1. orthorhombic Mo1 Se1 Te1 (space group Pmn2$_{1}$, #31), two-dimensional structure, 1-layer: r2SCAN+D3(BJ) (remark: doubtful) E$_{vac}$ − E$_{VBM}$ 5.11 eV
2. In2SeS (space group P-3m1), sheet, 3 layers: rSCAN (remark: doubtful) E$_{vac}$ − E$_{VBM}$ 5.98 eV
3. rhombohedral InTe (indium monotelluride) (space group R3m, #160), two-dimensional structure, 1-layer: PBEsol+D3(BJ) E$_{vac}$ − E$_{VBM}$ 5.43 eV
4. (11-20) CuPt-ordered Ga$_{0.5}$Al$_{0.5}$As surface, 10.0 Å slab: r2SCAN E$_{vac}$ − E$_{VBM}$ 5.39 eV
5. SnHfO3, sheet: PBE0@PBE E$_{vac}$ − E$_{VBM}$ 6.57 eV
6. monoclinic Bi1 Sb5 Se3 Te6 (space group Cm, #8), two-dimensional structure, 1-layer: LDA E$_{vac}$ − E$_{VBM}$ 5.05 eV
7. Ga4AlSb5 (space group Imm2), (100) surface, 6.6 Å film: PBE E$_{vac}$ − E$_{VBM}$ 4.65 eV
8. trigonal In$_{2}$O$_{3}$ (indium oxide) (space group P3$_{1}$21, #152), (0001) surface plane, 7.4 Å slab: PBE E$_{vac}$ − E$_{VBM}$ 6.76 eV [expt.: In2O3 (Ia-3): ionisation energy 8.15 eV]